| Crystal | Space group | System | Theory | Remark | Result |
|---|---|---|---|---|---|
| 4H-SiC | P63mc | As on Si's site next to Cl on C's site, in its lowest form at each charge | DD-r²SCAN | not checked against measurements | minimum principal component of the elastic dipole tensor, charge state +2, Fermi level at the valence band maximum (positive for expansion) 15.0 eV; intermediate principal double-force moment of the defect (elastic dipole, positive = expansive), charge +2, Fermi level at the top of the valence band 23.3 eV; largest principal value of the elastic dipole tensor in charge state +2 with the Fermi level at the VBM (positive for lattice expansion) 26.9 eV |
| α-Al2O3 | R-3c | La on Al's site next to Si on Al's site, in its lowest form at each charge | HSE | not checked against measurements | minimum principal component of the elastic dipole tensor, charge state -1, Fermi level at the valence band maximum (positive for expansion) 30.0 eV; intermediate principal double-force moment of the defect (elastic dipole, positive = expansive), charge -1, Fermi level at the top of the valence band 50.8 eV; largest principal value of the elastic dipole tensor in charge state -1 with the Fermi level at the VBM (positive for lattice expansion) 57.4 eV |
| wurtzite GaN | P63mc | B on Ga's site next to Cd on Ga's site, in its lowest form at each charge | r²SCAN | not checked against measurements | minimum principal component of the elastic dipole tensor, charge state -1, Fermi level at the valence band maximum (positive for expansion) -8.5 eV; intermediate principal double-force moment of the defect (elastic dipole, positive = expansive), charge -1, Fermi level at the top of the valence band -4.8 eV; largest principal value of the elastic dipole tensor in charge state -1 with the Fermi level at the VBM (positive for lattice expansion) -4.6 eV |
| monoclinic HfO2 | P21/c | Sc on Hf's site next to interstitial H, in its lowest form at each charge | r²SCAN | not checked against measurements | minimum principal component of the elastic dipole tensor for q = 0 (positive = expansive) -2.0 eV; second-largest principal component of the elastic dipole tensor for charge state 0 (positive if the defect expands the lattice) -0.2 eV; elastic dipole tensor, max. principal value (q = 0, > 0 for expansion) 3.1 eV |
| ordered Hf0.5Zr0.5O2 | Pc | aluminum–titanium complex (Al_{Hf}–Ti_{Hf}), ordered alloy, ground-state structure in each charge state | r²SCAN | not checked against measurements | minimum principal component of the elastic dipole tensor, charge state -1, Fermi level at the valence band maximum (positive for expansion) -12.8 eV; intermediate principal double-force moment of the defect (elastic dipole, positive = expansive), charge -1, Fermi level at the top of the valence band -9.3 eV; largest principal value of the elastic dipole tensor in charge state -1 with the Fermi level at the VBM (positive for lattice expansion) 2.4 eV |
| β-trisilicon tetranitride | - | iron at an interstitial site (Fe_{i}), most stable geometry for each charge state | r²SCAN | the supercell may bias an open shell's anisotropy; not checked against measurements | minimum principal component of the elastic dipole tensor for q = 0 (positive = expansive) -0.3 eV; second-largest principal component of the elastic dipole tensor for charge state 0 (positive if the defect expands the lattice) -0.3 eV; elastic dipole tensor, max. principal value (q = 0, > 0 for expansion) 8.3 eV |
| α-quartz silicon(IV) oxide | P3_221 | germanium–lithium complex (Ge_{Si}–Li_{i}), most stable geometry for each charge state | HSE | not checked against measurements | minimum principal component of the elastic dipole tensor, charge state -1, Fermi level at the valence band maximum (positive for expansion) -0.4 eV; intermediate principal double-force moment of the defect (elastic dipole, positive = expansive), charge -1, Fermi level at the top of the valence band 6.5 eV; largest principal value of the elastic dipole tensor in charge state -1 with the Fermi level at the VBM (positive for lattice expansion) 14.2 eV |
| rhombohedral LaAlO3 | R-3c | N on O's site next to a vacancy of La, in its lowest form at each charge | DD-r²SCAN | rough, as the host's stress is far from linear; not checked against measurements | minimum principal component of the elastic dipole tensor, charge state +2, Fermi level at the valence band maximum (positive for expansion) 3.5 eV; intermediate principal double-force moment of the defect (elastic dipole, positive = expansive), charge +2, Fermi level at the top of the valence band 6.7 eV; largest principal value of the elastic dipole tensor in charge state +2 with the Fermi level at the VBM (positive for lattice expansion) 15.6 eV |